{"compound": "rhombohedral InSbSe3", "space_group": "R3m", "method": "PET-OMAD-S+D3(BJ) (machine-learned potential)", "bulk modulus B [GPa]": 49}
{"compound": "CuCl", "space_group": "Fm-3m", "method": "PBE+D3(BJ)", "remark": "doubtful: the result may have an error that comes from the set-up or the analysis", "bulk modulus B [GPa]": 99, "experimental value": "CuCl (sphalerite, F-43m): bulk modulus 39.3 GPa"}